AgIn2Po3At in P1 | DFT (PBEsol) | theoretical energy gap between occupied and unoccupied states 0.000 eV
Mg4Ga2N in I41/amd | PET-OMAD-S (machine-learned potential) | cell volume per atom 16.2 Å^3/atom
Mg1 N1 Zr3 in Pmmm, No. 47, neutral Zr-site vacancy (VZr) (site 2 of 2), vs. pure elements, 30 atoms/cell | hybrid DFT (HSE06) (remark: doubtful: it includes the strain energy of another functional's geometry) | E$_f$ 2.91 eV
ordered GaSe$_{0.75}$S$_{0.25}$ in Cm, No. 8, 2D sheet, 2 layers thick | DFT (r2SCAN) (remark: doubtful) | CBM depth below vacuum 3.79 eV
TaPd3 in Pmmn, (100) surface, 11.3 Å film | HISS | vacuum work function 4.73 eV
HfGa2 in Cmmm, (100) surface, 3.9 Å film | DFT (r2SCAN) | electronic DOS in a window of about ±0.2 eV centered on the Fermi energy 0.681 states/eV per atom
Ti$_2$AlC MAX phase | DFT (LDA) | electronic DOS in a window of about ±0.4 eV centered on the Fermi energy 0.406 states/eV per atom
Al5 Co2 Pt1 Ru2 in P4mm, No. 99, neutral Al-site vacancy (VAl) (site 1 of 5), supercell size: 40 atoms | DFT (r2SCAN) | average outward displacement of the defect's nearest neighbors -0.019 Å | maximum host-atom displacement 0.085 Å
Co1 Rh1 W2 in I4/mmm, No. 139, Ti substituting for W (TiW), substituted fraction x = 1/16 | DFT (r2SCAN) | lattice parameter a 3.801 Å | c lattice constant 7.633 Å | mean dopant–neighbour distance over the 12 closest atoms 2.704 Å | change in cell volume per atom -0.041 %
Cs1 S2 Yb1(11$\bar{2}$0) surface in R$\bar{3}$m, No. 166, d$_{slab}$ = 4.0 Å | SCAN+rVV10 (remark: 4f levels left out) | CBM depth below vacuum 1.89 eV
Cl6 Cs1 Hg1 In1(11$\bar{2}$0) surface in P312, No. 149, d$_{slab}$ = 6.8 Å | DFT (PBEsol) | theoretical smallest valence-to-conduction band gap at the same k-point 3.342 eV
Ca3 La5 Se8 in R$\bar{3}$m, No. 166, neutral Se-site vacancy (VSe) (next to 3 Ca and 3 La), vs. pure elements, 32 atoms/cell | PBEsol+D3(BJ) (remark: doubtful: it includes the strain energy of another functional's geometry) | E$_f$ 4.96 eV
Hf1 S2 Se2 V1 in Pm, No. 6 | rVV10 | electronic DOS in a window of about ±0.2 eV centered on the Fermi energy 0.456 states/eV per atom | spin polarisation near the Fermi level 81.39 % | highest spin magnetic moment among all atomic sites 1.162 Bohr magnetons
Au5 Ta1(010) surface in Amm2, No. 38, d$_{slab}$ = 5.6 Å | DFT (LDA) (remark: doubtful: it includes the strain energy of another functional's geometry) | γ$_{surf}$ 1.84 J m-2
Ir2 La1 Sb1 Sn1(100) surface in P4/nmm, No. 129, d$_{slab}$ = 8.8 Å | HISS+SOC | vacuum work function 4.09 eV
Ba3 O9 Sn2 Ta1 in P4/mmm, No. 123, neutral Ta interstitial (Ta$_\text{i}$), vs. pure elements, 30 atoms/cell | DFT (PBEsol) | E$_f$ 4.15 eV